1. LiAg2SbS4 (I-4), neutral Ag vacancy (site 2 of 2), 32-atom cell: HSE06 hybrid DFT (remark: doubtful: a missing or small moment may come from starting with too little spin, or none) theoretical largest gap near E_F 2.008 eV, theoretical HOMO-LUMO energy gap ΔE_HL 0.000 eV
2. PdNi3Ga3Al (R3): r2SCAN meta-GGA lattice parameter a 6.593 Å, c 8.181 Å